With MACE-MPA-0 (machine-learned potential), we obtain for TiCrNb16 (C2/m) an atomic volume of 18 Å³ per atom.
Calculations on La2Ni4Sb2CN (C2/m) (+0.75% uniaxial strain along [010]) with PBEsol yield a theoretical bandgap energy of 0.0 eV.
Calculations on XeF4 (I4/m) (at 4 GPa) with r2SCAN+D3(BJ) yield a compression modulus of 44 GPa.
With HSE06, we obtain for MgHfZn (P4/nmm) a heat of formation of -0.1 eV/atom.